Relaxed structures from a DFT study of Re at the Σ11 (113)[1-10] symmetric tilt grain boundary in fcc Cu

They can include metastable forms and reference structures, such as a clean host or a free molecule. Learned potentials proposed many of the starting structures, and made any amorphous part.

A periodic cell (Cu175Re), relaxed in r2SCAN with the first 24 atoms held:
176
Lattice="5.0567 -8.3857 0 5.0567 8.3857 0 0 0 24.0057" pbc="T T T"
Cu 5.689 -6.271 0
Cu 1.896 -2.078 0
Cu 4.424 -2.078 0
Cu 6.953 -2.078 0
Cu 3.16 2.115 0
Cu 5.689 2.115 0
Cu 8.217 2.115 0
Cu 4.424 6.308 0
Cu 3.16 -3.997 1.195
Cu 5.689 -3.997 1.195
Cu 1.896 0.196 1.195
Cu 4.425 0.196 1.195
Cu 6.953 0.196 1.195
Cu 9.481 0.196 1.195
Cu 3.16 4.389 1.195
Cu 5.689 4.389 1.195
Cu 3.16 -3.997 22.811
Cu 5.689 -3.997 22.811
Cu 1.896 0.196 22.811
Cu 4.425 0.196 22.811
Cu 6.953 0.196 22.811
Cu 9.481 0.196 22.811
Cu 3.16 4.389 22.811
Cu 5.689 4.389 22.811
Cu 4.427 -5.914 2.201
Cu 3.164 -1.721 2.201
Cu 5.691 -1.721 2.202
Cu 8.218 -1.721 2.201
Cu 1.9 2.472 2.2
Cu 4.427 2.471 2.203
Cu 6.956 2.471 2.203
Cu 5.691 6.663 2.199
Cu 4.43 -3.623 3.325
Cu 6.957 -3.623 3.326
Cu 0.637 0.571 3.322
Cu 3.166 0.57 3.326
Cu 5.694 0.569 3.319
Cu 8.221 0.569 3.327
Cu 4.428 4.763 3.324
Cu 6.958 4.762 3.323
Cu 5.697 -5.535 4.371
Cu 1.904 -1.342 4.366
Cu 4.434 -1.342 4.371
Cu 6.96 -1.342 4.372
Cu 3.167 2.852 4.372
Cu 5.697 2.853 4.368
Cu 8.227 2.852 4.371
Cu 4.432 7.044 4.367
Cu 3.172 -3.24 5.468
Cu 5.699 -3.244 5.471
Cu 1.907 0.95 5.466
Cu 9.493 0.949 5.467
Cu 4.441 0.952 5.461
Cu 6.96 0.952 5.463
Cu 3.17 5.146 5.469
Cu 5.7 5.144 5.466
Cu 4.437 -5.147 6.528
Cu 6.968 -5.147 6.528
Cu 0.646 -0.959 6.52
Cu 3.177 -0.957 6.523
Cu 5.703 -0.956 6.527
Cu 8.229 -0.956 6.525
Cu 4.441 3.237 6.523
Cu 6.965 3.237 6.524
Cu 5.706 -7.045 7.613
Cu 1.915 -2.858 7.62
Cu 4.443 -2.855 7.628
Cu 6.97 -2.855 7.629
Cu 3.183 1.336 7.612
Cu 5.705 1.333 7.623
Cu 8.228 1.337 7.615
Cu 4.441 5.528 7.621
Cu 3.175 -4.764 8.67
Cu 5.708 -4.764 8.673
Cu 1.915 -0.577 8.659
Cu 4.443 -0.573 8.673
Cu 6.973 -0.572 8.675
Cu 9.502 -0.575 8.661
Cu 3.184 3.62 8.67
Cu 5.708 3.612 8.666
Cu 4.439 -6.676 9.774
Cu 3.179 -2.469 9.795
Cu 5.71 -2.473 9.799
Cu 8.243 -2.467 9.795
Cu 1.925 1.707 9.771
Cu 4.45 1.717 9.794
Cu 6.971 1.718 9.796
Cu 5.711 5.897 9.783
Cu 4.441 -4.392 10.805
Cu 6.983 -4.392 10.803
Cu 0.654 -0.237 10.794
Cu 3.179 -0.194 10.807
Cu 5.709 -0.2 10.809
Cu 8.24 -0.193 10.809
Cu 4.457 3.997 10.804
Cu 6.969 3.999 10.805
Re 5.719 -6.365 12.003
Cu 1.924 -2.128 12.004
Cu 4.448 -2.109 12.003
Cu 6.985 -2.11 12.003
Cu 3.215 2.096 11.999
Cu 5.719 2.075 12.003
Cu 8.224 2.099 12.006
Cu 4.453 6.258 12.002
Cu 4.446 -4.389 13.203
Cu 6.987 -4.395 13.201
Cu 0.661 -0.238 13.211
Cu 3.188 -0.195 13.197
Cu 5.719 -0.201 13.198
Cu 8.249 -0.193 13.199
Cu 4.46 3.997 13.202
Cu 6.972 3.999 13.203
Cu 4.444 -6.677 14.232
Cu 3.182 -2.469 14.212
Cu 5.716 -2.473 14.208
Cu 8.246 -2.469 14.21
Cu 1.929 1.706 14.234
Cu 4.454 1.717 14.21
Cu 6.975 1.718 14.212
Cu 5.713 5.897 14.224
Cu 3.18 -4.765 15.336
Cu 5.712 -4.764 15.334
Cu 1.92 -0.576 15.345
Cu 4.449 -0.573 15.332
Cu 6.978 -0.572 15.333
Cu 9.506 -0.576 15.345
Cu 3.187 3.62 15.337
Cu 5.711 3.612 15.341
Cu 5.709 -7.045 16.393
Cu 1.917 -2.858 16.385
Cu 4.446 -2.856 16.378
Cu 6.972 -2.855 16.378
Cu 3.186 1.336 16.392
Cu 5.709 1.333 16.382
Cu 8.233 1.336 16.391
Cu 4.443 5.528 16.385
Cu 4.44 -5.148 17.479
Cu 6.971 -5.147 17.479
Cu 0.65 -0.959 17.486
Cu 3.18 -0.956 17.482
Cu 5.706 -0.957 17.48
Cu 8.233 -0.956 17.483
Cu 4.443 3.238 17.484
Cu 6.969 3.236 17.483
Cu 3.175 -3.24 18.537
Cu 5.702 -3.244 18.535
Cu 1.908 0.949 18.538
Cu 9.494 0.949 18.539
Cu 4.442 0.952 18.543
Cu 6.962 0.952 18.543
Cu 3.173 5.146 18.537
Cu 5.703 5.144 18.539
Cu 5.698 -5.535 19.636
Cu 1.906 -1.342 19.64
Cu 4.436 -1.341 19.635
Cu 6.962 -1.342 19.635
Cu 3.169 2.851 19.634
Cu 5.699 2.854 19.638
Cu 8.228 2.852 19.635
Cu 4.435 7.043 19.639
Cu 4.43 -3.623 20.681
Cu 6.959 -3.624 20.68
Cu 0.637 0.57 20.683
Cu 3.165 0.569 20.679
Cu 5.694 0.569 20.687
Cu 8.223 0.569 20.679
Cu 4.429 4.762 20.682
Cu 6.961 4.762 20.682
Cu 4.426 -5.914 21.805
Cu 3.164 -1.72 21.805
Cu 5.691 -1.721 21.803
Cu 8.219 -1.721 21.804
Cu 1.899 2.472 21.805
Cu 4.427 2.472 21.803
Cu 6.956 2.471 21.803
Cu 5.692 6.664 21.807

A periodic cell (Cu175Re), relaxed in r2SCAN with the first 24 atoms held:
176
Lattice="5.0567 -8.3857 0 5.0567 8.3857 0 0 0 24.0057" pbc="T T T"
Cu 5.689 -6.271 0
Cu 1.896 -2.078 0
Cu 4.424 -2.078 0
Cu 6.953 -2.078 0
Cu 3.16 2.115 0
Cu 5.689 2.115 0
Cu 8.217 2.115 0
Cu 4.424 6.308 0
Cu 3.16 -3.997 1.195
Cu 5.689 -3.997 1.195
Cu 1.896 0.196 1.195
Cu 4.425 0.196 1.195
Cu 6.953 0.196 1.195
Cu 9.481 0.196 1.195
Cu 3.16 4.389 1.195
Cu 5.689 4.389 1.195
Cu 3.16 -3.997 22.811
Cu 5.689 -3.997 22.811
Cu 1.896 0.196 22.811
Cu 4.425 0.196 22.811
Cu 6.953 0.196 22.811
Cu 9.481 0.196 22.811
Cu 3.16 4.389 22.811
Cu 5.689 4.389 22.811
Cu 4.429 -5.913 2.201
Cu 3.163 -1.721 2.198
Cu 5.693 -1.721 2.202
Cu 8.219 -1.721 2.203
Cu 1.9 2.472 2.203
Cu 4.427 2.472 2.201
Cu 6.956 2.475 2.2
Cu 5.692 6.664 2.198
Cu 4.432 -3.62 3.325
Cu 6.959 -3.624 3.327
Cu 0.639 0.569 3.324
Cu 3.167 0.57 3.324
Cu 5.699 0.572 3.317
Cu 8.221 0.572 3.318
Cu 4.43 4.766 3.325
Cu 6.959 4.764 3.323
Cu 5.697 -5.531 4.371
Cu 1.906 -1.341 4.364
Cu 4.437 -1.339 4.368
Cu 6.964 -1.338 4.371
Cu 3.173 2.855 4.371
Cu 5.699 2.854 4.368
Cu 8.227 2.854 4.367
Cu 4.434 7.047 4.369
Cu 3.174 -3.237 5.464
Cu 5.704 -3.236 5.471
Cu 1.911 0.959 5.459
Cu 4.445 0.953 5.457
Cu 6.966 0.952 5.464
Cu 9.489 0.953 5.459
Cu 3.173 5.149 5.473
Cu 5.703 5.148 5.465
Cu 4.437 -5.141 6.521
Cu 6.969 -5.141 6.524
Cu 0.655 -0.952 6.519
Cu 3.175 -0.953 6.517
Cu 5.704 -0.95 6.526
Cu 8.237 -0.949 6.529
Cu 4.446 3.243 6.522
Cu 6.97 3.236 6.518
Cu 5.696 -7.05 7.605
Cu 1.916 -2.866 7.621
Cu 4.438 -2.845 7.621
Cu 6.973 -2.843 7.627
Cu 3.19 1.335 7.602
Cu 5.713 1.339 7.619
Cu 8.231 1.341 7.621
Cu 4.453 5.542 7.622
Cu 3.179 -4.768 8.671
Cu 5.7 -4.747 8.668
Cu 1.918 -0.597 8.67
Cu 4.45 -0.576 8.672
Cu 6.974 -0.568 8.676
Cu 9.498 -0.575 8.675
Cu 3.196 3.64 8.667
Cu 5.716 3.616 8.671
Cu 4.426 -6.675 9.803
Cu 3.187 -2.493 9.801
Cu 5.707 -2.469 9.801
Cu 8.247 -2.469 9.803
Re 1.923 1.717 9.807
Cu 4.474 1.705 9.796
Cu 6.978 1.71 9.799
Cu 5.714 5.893 9.801
Cu 4.445 -4.403 10.815
Cu 6.978 -4.357 10.831
Cu 0.642 -0.234 10.829
Cu 3.2 -0.235 10.827
Cu 5.72 -0.212 10.818
Cu 8.235 -0.208 10.819
Cu 4.457 3.981 10.813
Cu 6.981 3.974 10.812
Cu 5.717 -6.324 12.028
Cu 1.929 -2.142 12.01
Cu 4.464 -2.143 12.016
Cu 6.985 -2.11 12.016
Cu 3.199 2.057 12.027
Cu 5.728 2.06 12.014
Cu 8.247 2.061 12.015
Cu 4.45 6.24 12.015
Cu 4.454 -4.41 13.212
Cu 6.988 -4.395 13.209
Cu 0.663 -0.217 13.215
Cu 3.195 -0.218 13.214
Cu 5.722 -0.209 13.211
Cu 8.251 -0.21 13.212
Cu 4.461 3.974 13.211
Cu 6.985 3.978 13.203
Cu 4.452 -6.679 14.229
Cu 3.189 -2.488 14.214
Cu 5.72 -2.489 14.216
Cu 8.247 -2.488 14.216
Cu 1.926 1.709 14.219
Cu 4.459 1.707 14.229
Cu 6.984 1.705 14.219
Cu 5.72 5.898 14.213
Cu 3.184 -4.773 15.341
Cu 5.716 -4.776 15.338
Cu 1.924 -0.583 15.343
Cu 4.453 -0.585 15.339
Cu 6.98 -0.586 15.34
Cu 9.508 -0.585 15.34
Cu 3.188 3.611 15.339
Cu 5.721 3.614 15.342
Cu 5.711 -7.059 16.384
Cu 1.92 -2.862 16.387
Cu 4.448 -2.864 16.383
Cu 6.976 -2.864 16.388
Cu 3.184 1.327 16.383
Cu 5.716 1.33 16.39
Cu 8.237 1.329 16.39
Cu 4.448 5.522 16.384
Cu 4.445 -5.156 17.481
Cu 6.973 -5.157 17.481
Cu 0.65 -0.964 17.486
Cu 3.181 -0.963 17.486
Cu 5.707 -0.962 17.483
Cu 8.237 -0.962 17.484
Cu 4.444 3.23 17.481
Cu 6.974 3.232 17.487
Cu 3.177 -3.247 18.54
Cu 5.703 -3.247 18.538
Cu 1.911 0.946 18.539
Cu 4.439 0.946 18.538
Cu 6.968 0.946 18.547
Cu 9.497 0.946 18.538
Cu 3.176 5.138 18.538
Cu 5.703 5.139 18.54
Cu 5.7 -5.537 19.637
Cu 1.908 -1.344 19.639
Cu 4.437 -1.346 19.639
Cu 6.964 -1.345 19.636
Cu 3.172 2.848 19.638
Cu 5.699 2.848 19.637
Cu 8.23 2.847 19.637
Cu 4.435 7.039 19.639
Cu 4.432 -3.626 20.683
Cu 6.96 -3.626 20.681
Cu 0.639 0.567 20.681
Cu 3.168 0.567 20.682
Cu 5.694 0.567 20.684
Cu 8.226 0.567 20.684
Cu 4.431 4.759 20.683
Cu 6.96 4.76 20.681
Cu 4.428 -5.914 21.806
Cu 3.165 -1.723 21.806
Cu 5.693 -1.723 21.806
Cu 8.22 -1.723 21.805
Cu 1.899 2.469 21.805
Cu 4.428 2.471 21.806
Cu 6.956 2.47 21.804
Cu 5.692 6.663 21.805

A periodic cell (Cu175Re), relaxed in r2SCAN with the first 24 atoms held:
176
Lattice="5.0567 -8.3857 0 5.0567 8.3857 0 0 0 24.0057" pbc="T T T"
Cu 5.689 -6.271 0
Cu 1.896 -2.078 0
Cu 4.424 -2.078 0
Cu 6.953 -2.078 0
Cu 3.16 2.115 0
Cu 5.689 2.115 0
Cu 8.217 2.115 0
Cu 4.424 6.308 0
Cu 3.16 -3.997 1.195
Cu 5.689 -3.997 1.195
Cu 1.896 0.196 1.195
Cu 4.425 0.196 1.195
Cu 6.953 0.196 1.195
Cu 9.481 0.196 1.195
Cu 3.16 4.389 1.195
Cu 5.689 4.389 1.195
Cu 3.16 -3.997 22.811
Cu 5.689 -3.997 22.811
Cu 1.896 0.196 22.811
Cu 4.425 0.196 22.811
Cu 6.953 0.196 22.811
Cu 9.481 0.196 22.811
Cu 3.16 4.389 22.811
Cu 5.689 4.389 22.811
Cu 4.426 -5.913 2.195
Cu 3.164 -1.721 2.2
Cu 5.693 -1.719 2.202
Cu 8.221 -1.723 2.203
Cu 1.901 2.471 2.201
Cu 4.428 2.471 2.2
Cu 6.96 2.473 2.194
Cu 5.691 6.667 2.202
Cu 4.43 -3.621 3.323
Cu 6.957 -3.62 3.325
Cu 0.637 0.572 3.325
Cu 3.167 0.569 3.321
Cu 5.698 0.571 3.324
Cu 8.224 0.571 3.325
Cu 4.433 4.766 3.325
Cu 6.959 4.764 3.323
Cu 5.693 -5.532 4.361
Cu 1.907 -1.339 4.368
Cu 4.435 -1.338 4.366
Cu 6.965 -1.337 4.374
Cu 3.171 2.858 4.361
Cu 5.706 2.853 4.359
Cu 8.227 2.851 4.367
Cu 4.434 7.048 4.375
Cu 3.174 -3.243 5.461
Cu 5.697 -3.234 5.465
Cu 1.914 0.954 5.46
Cu 4.437 0.952 5.459
Cu 6.965 0.957 5.47
Cu 9.497 0.958 5.472
Cu 3.173 5.15 5.467
Cu 5.707 5.15 5.466
Cu 6.956 -5.151 6.508
Cu 4.435 -5.144 6.525
Cu 3.178 -0.968 6.524
Cu 0.656 -0.941 6.525
Cu 5.7 -0.943 6.525
Cu 8.234 -0.942 6.529
Cu 4.451 3.232 6.505
Cu 6.974 3.24 6.523
Cu 5.704 -7.049 7.631
Cu 1.922 -2.858 7.624
Cu 4.441 -2.855 7.625
Cu 6.961 -2.835 7.616
Cu 3.18 1.304 7.616
Cu 5.71 1.336 7.627
Cu 8.235 1.343 7.631
Cu 4.458 5.552 7.615
Cu 3.184 -4.772 8.676
Cu 5.689 -4.767 8.683
Cu 1.916 -0.588 8.68
Cu 4.451 -0.588 8.68
Cu 6.973 -0.569 8.681
Cu 9.504 -0.568 8.681
Re 3.185 3.613 8.693
Cu 5.736 3.613 8.676
Cu 4.445 -6.676 9.81
Cu 3.189 -2.491 9.801
Cu 5.712 -2.484 9.807
Cu 8.243 -2.464 9.82
Cu 1.908 1.689 9.819
Cu 4.462 1.69 9.818
Cu 6.982 1.707 9.809
Cu 5.721 5.901 9.803
Cu 4.443 -4.406 10.82
Cu 0.648 -0.223 10.82
Cu 3.185 -0.223 10.815
Cu 5.721 -0.221 10.82
Cu 8.241 -0.197 10.825
Cu 4.483 3.987 10.848
Cu 6.994 3.978 10.818
Cu 6.956 -4.397 10.852
Cu 5.718 -6.328 12.017
Cu 1.926 -2.133 12.007
Cu 4.458 -2.132 12.009
Cu 6.988 -2.128 12.025
Cu 3.195 2.061 12.022
Cu 5.727 2.057 12.018
Cu 8.251 2.067 12.023
Cu 4.451 6.256 12.022
Cu 4.464 -4.401 13.207
Cu 6.986 -4.405 13.234
Cu 0.668 -0.209 13.206
Cu 3.193 -0.211 13.204
Cu 5.718 -0.209 13.207
Cu 8.249 -0.213 13.213
Cu 4.455 3.982 13.232
Cu 6.977 3.985 13.206
Cu 4.454 -6.68 14.217
Cu 3.189 -2.484 14.212
Cu 5.718 -2.482 14.215
Cu 8.247 -2.485 14.23
Cu 1.927 1.705 14.219
Cu 4.455 1.705 14.22
Cu 6.984 1.706 14.218
Cu 5.717 5.905 14.214
Cu 3.187 -4.772 15.332
Cu 5.711 -4.777 15.348
Cu 1.923 -0.582 15.339
Cu 4.451 -0.583 15.339
Cu 6.977 -0.58 15.342
Cu 9.509 -0.58 15.342
Cu 5.72 3.609 15.349
Cu 3.187 3.608 15.35
Cu 5.711 -7.056 16.387
Cu 1.918 -2.863 16.381
Cu 4.448 -2.864 16.381
Cu 6.972 -2.864 16.388
Cu 3.183 1.327 16.386
Cu 5.711 1.33 16.388
Cu 8.239 1.332 16.386
Cu 4.45 5.522 16.388
Cu 4.44 -5.155 17.486
Cu 6.972 -5.156 17.486
Cu 0.651 -0.962 17.485
Cu 3.18 -0.963 17.481
Cu 5.707 -0.962 17.485
Cu 8.236 -0.961 17.482
Cu 4.444 3.23 17.487
Cu 6.976 3.232 17.488
Cu 3.175 -3.244 18.534
Cu 5.702 -3.246 18.54
Cu 1.911 0.946 18.539
Cu 4.438 0.946 18.539
Cu 6.967 0.946 18.54
Cu 9.496 0.946 18.54
Cu 3.175 5.141 18.539
Cu 5.704 5.14 18.542
Cu 5.7 -5.538 19.636
Cu 1.908 -1.345 19.638
Cu 4.434 -1.345 19.638
Cu 6.964 -1.345 19.638
Cu 3.172 2.848 19.639
Cu 5.7 2.848 19.637
Cu 8.229 2.848 19.644
Cu 4.435 7.041 19.638
Cu 4.429 -3.625 20.682
Cu 6.959 -3.626 20.682
Cu 0.639 0.566 20.682
Cu 3.167 0.568 20.683
Cu 5.694 0.566 20.682
Cu 8.223 0.567 20.683
Cu 4.431 4.76 20.682
Cu 6.961 4.76 20.682
Cu 4.43 -5.916 21.805
Cu 3.163 -1.721 21.806
Cu 5.692 -1.723 21.805
Cu 8.22 -1.722 21.805
Cu 1.899 2.471 21.804
Cu 4.427 2.472 21.806
Cu 6.954 2.47 21.805
Cu 5.692 6.663 21.805

A periodic cell (Cu175Re), relaxed in r2SCAN with the first 24 atoms held:
176
Lattice="5.0567 -8.3857 0 5.0567 8.3857 0 0 0 24.0057" pbc="T T T"
Cu 5.689 -6.271 0
Cu 1.896 -2.078 0
Cu 4.424 -2.078 0
Cu 6.953 -2.078 0
Cu 3.16 2.115 0
Cu 5.689 2.115 0
Cu 8.217 2.115 0
Cu 4.424 6.308 0
Cu 3.16 -3.997 1.195
Cu 5.689 -3.997 1.195
Cu 1.896 0.196 1.195
Cu 4.425 0.196 1.195
Cu 6.953 0.196 1.195
Cu 9.481 0.196 1.195
Cu 3.16 4.389 1.195
Cu 5.689 4.389 1.195
Cu 3.16 -3.997 22.811
Cu 5.689 -3.997 22.811
Cu 1.896 0.196 22.811
Cu 4.425 0.196 22.811
Cu 6.953 0.196 22.811
Cu 9.481 0.196 22.811
Cu 3.16 4.389 22.811
Cu 5.689 4.389 22.811
Cu 4.428 -5.914 2.202
Cu 3.163 -1.721 2.2
Cu 5.692 -1.721 2.201
Cu 8.22 -1.721 2.201
Cu 1.899 2.474 2.199
Cu 4.427 2.472 2.202
Cu 6.956 2.471 2.194
Cu 5.691 6.665 2.201
Cu 4.431 -3.62 3.324
Cu 6.959 -3.622 3.326
Cu 0.637 0.571 3.321
Cu 3.166 0.571 3.321
Cu 5.695 0.571 3.325
Cu 8.221 0.57 3.325
Cu 4.429 4.765 3.324
Cu 6.958 4.766 3.324
Cu 5.699 -5.533 4.369
Cu 1.905 -1.338 4.368
Cu 4.434 -1.337 4.369
Cu 6.962 -1.342 4.371
Cu 3.17 2.853 4.368
Cu 5.701 2.854 4.359
Cu 8.225 2.854 4.36
Cu 4.433 7.048 4.37
Cu 3.173 -3.238 5.465
Cu 5.7 -3.236 5.47
Cu 1.908 0.953 5.462
Cu 4.439 0.955 5.465
Cu 6.966 0.954 5.468
Cu 9.492 0.955 5.466
Cu 3.173 5.149 5.47
Cu 5.7 5.147 5.466
Cu 4.436 -5.146 6.516
Cu 6.969 -5.139 6.517
Cu 0.647 -0.952 6.523
Cu 3.177 -0.951 6.521
Cu 5.706 -0.95 6.528
Cu 8.232 -0.951 6.529
Cu 4.445 3.239 6.514
Cu 6.969 3.236 6.513
Cu 5.711 -7.044 7.612
Cu 1.914 -2.855 7.614
Cu 4.439 -2.849 7.62
Cu 6.971 -2.848 7.627
Cu 3.177 1.339 7.611
Cu 5.706 1.341 7.624
Cu 8.237 1.342 7.627
Cu 4.446 5.536 7.622
Cu 3.173 -4.763 8.659
Cu 5.7 -4.767 8.66
Cu 1.918 -0.579 8.666
Cu 4.44 -0.563 8.669
Cu 6.973 -0.564 8.676
Cu 9.509 -0.559 8.669
Cu 3.19 3.616 8.656
Cu 5.72 3.62 8.656
Cu 4.448 -6.67 9.798
Cu 3.175 -2.471 9.792
Cu 5.696 -2.458 9.794
Cu 8.257 -2.455 9.793
Cu 1.92 1.696 9.782
Cu 4.447 1.714 9.794
Cu 6.975 1.723 9.798
Cu 5.721 5.913 9.792
Cu 4.421 -4.397 10.797
Cu 0.657 -0.209 10.81
Cu 3.185 -0.21 10.81
Cu 5.709 -0.192 10.812
Cu 8.244 -0.19 10.813
Cu 4.482 3.984 10.787
Cu 6.979 3.99 10.801
Re 6.982 -4.386 10.852
Cu 5.718 -6.337 12.024
Cu 1.927 -2.131 12.006
Cu 4.451 -2.124 12.008
Cu 6.98 -2.102 12.025
Cu 3.192 2.048 12.022
Cu 5.721 2.072 12.006
Cu 8.247 2.075 12.007
Cu 4.456 6.261 12.004
Cu 4.465 -4.398 13.196
Cu 0.655 -0.222 13.206
Cu 3.197 -0.221 13.206
Cu 5.716 -0.188 13.203
Cu 8.251 -0.189 13.203
Cu 4.442 3.986 13.189
Cu 6.982 3.99 13.192
Cu 6.981 -4.401 13.29
Cu 4.454 -6.673 14.219
Cu 3.187 -2.489 14.213
Cu 5.711 -2.47 14.22
Cu 8.249 -2.471 14.219
Cu 1.925 1.694 14.232
Cu 4.451 1.714 14.217
Cu 6.981 1.724 14.211
Cu 5.714 5.895 14.211
Cu 3.187 -4.77 15.332
Cu 1.921 -0.584 15.338
Cu 4.449 -0.579 15.337
Cu 6.978 -0.571 15.333
Cu 9.507 -0.58 15.337
Cu 5.711 3.617 15.328
Cu 5.704 -4.774 15.367
Cu 3.194 3.612 15.366
Cu 5.707 -7.058 16.389
Cu 1.916 -2.859 16.383
Cu 4.443 -2.858 16.381
Cu 6.973 -2.859 16.385
Cu 3.185 1.328 16.39
Cu 5.711 1.336 16.381
Cu 8.236 1.335 16.381
Cu 4.447 5.528 16.382
Cu 4.435 -5.152 17.491
Cu 6.97 -5.16 17.491
Cu 0.649 -0.961 17.484
Cu 3.179 -0.96 17.484
Cu 5.707 -0.958 17.481
Cu 8.234 -0.958 17.48
Cu 4.449 3.235 17.491
Cu 6.97 3.237 17.478
Cu 3.174 -3.242 18.537
Cu 5.701 -3.244 18.537
Cu 1.91 0.944 18.542
Cu 9.493 0.949 18.539
Cu 4.44 0.95 18.54
Cu 6.966 0.95 18.538
Cu 3.174 5.141 18.538
Cu 5.702 5.144 18.538
Cu 5.697 -5.537 19.639
Cu 1.907 -1.346 19.638
Cu 4.436 -1.343 19.637
Cu 6.963 -1.342 19.637
Cu 3.171 2.849 19.639
Cu 8.224 2.85 19.64
Cu 5.702 2.85 19.641
Cu 4.433 7.043 19.637
Cu 4.43 -3.624 20.682
Cu 6.959 -3.623 20.681
Cu 0.636 0.567 20.682
Cu 3.167 0.568 20.682
Cu 5.695 0.569 20.683
Cu 8.223 0.569 20.683
Cu 4.431 4.762 20.683
Cu 6.959 4.76 20.679
Cu 4.426 -5.914 21.805
Cu 3.163 -1.722 21.805
Cu 5.692 -1.721 21.805
Cu 8.22 -1.722 21.805
Cu 1.899 2.471 21.804
Cu 4.427 2.471 21.805
Cu 6.955 2.471 21.811
Cu 5.692 6.664 21.805
